Computed values

When Au_Si in 4H-carborundum (Si(h) site, total magnetization 2 μ_B (q = -1) and 1 μ_B (q = -2)) is calculated with HSE06 hybrid DFT, the mass-weighted displacement ΔQ between the charge states (-1/-2) is 1.10 amu^½ Å and the largest displacement of an atom between the charge states (-1/-2) is 0.06 Å.

We ran r2SCAN meta-GGA on a N_i-N_i pair in m-hafnium(IV) oxide (charge state 0) (remark: such values missed their lab check) and found that its initial-state O 1s binding-energy shift from the perfect crystal (one atom 2.8 Å from the defect's centre, the higher in value of 2 sorts there) is 0.00 eV, its initial-state O 1s binding-energy shift from the perfect crystal (one atom 3.0 Å from the defect's centre) is -0.02 eV, its initial-state O 1s binding-energy shift from the perfect crystal (one atom 3.2 Å from the defect's centre) is 0.07 eV, its initial-state O 1s binding-energy shift from the perfect crystal (one atom 4.4 Å from the defect's centre) is 0.18 eV and its initial-state O 1s binding-energy shift from the perfect crystal (one atom 4.6 Å from the defect's centre) is 0.14 eV.

We ran rev-vdW-DF2 on clean Si-Co-Si trilayer-terminated CoSi2(111) with adsorbed CF3COOH (molecularly adsorbed at 0.91 per nm²) (remark: not checked against measurements; distant slab atoms move, so it may depend on the cell's size; at best metastable, as a reacted form is lower in r2SCAN+rVV10) and found that its adsorption energy (negative if bound) is -0.84 eV.

When randomly distributed substitutional N on C sites in titanium(IV) carbide (space group Fm-3m) (12% of C sites, equivalent to 5.8 per 100 total lattice sites) is calculated with DFT (PBEsol), the root-mean-square displacement of the atoms from their lattice sites is 0.01 Å and the largest principal strain against the perfect crystal at equal volume (in any cell, uncertain by up to 2 points) is 0.1 %.